| compound | space group | case | theory | remark | result |
|---|---|---|---|---|---|
| MnP-type WP (100) | Pnma, No. 62 | t_film = 8.5 Å | DFT-PBEsol | - | density of states within about 0.2 eV of the Fermi energy 0.534 states/eV per atom |
| monoclinic Ag3In2BiO6 | C2/m, No. 12 | - | DFT-HSE06 | doubtful: it includes the strain energy of another functional's geometry | energy relative to the composition-weighted average of AgInO2 and AgBiO2 in their R-3m forms -3.309 meV per atom |
| trigonal ScInN2 (11-20) | P3m1, No. 156 | t_film = 5.3 Å | DFT-PBEsol | - | surface energy σ 1.59 J/m2 |
| CaN2 | I4/mmm | Ta substituting for Ca, 1 in 8 | DFT-PBEsol | - | density of states within about 0.4 eV of the Fermi energy 0.441 states/eV per atom |
| rhombohedral BiAlO3 | - | - | DFT-PBEsol | - | calculated VBM–CBM gap 2.81 eV |
| monoclinic Ti2ZrNbSi8 | Cm, No. 8 | - | DFT-PBE | doubtful: it includes the strain energy of another functional's geometry | ΔEf -0.53 eV per atom |
| monoclinic W3MoSe4Te4 | Pm, No. 6 | - | DFT-PBEsol | - | harmonic mean of the directional hole effective masses 1.042 m₀ |
| scheelite SrWO4 (001) | - | t_film = 11.8 Å | DFT-PBEsol | - | ionization potential (IP) 7.20 eV |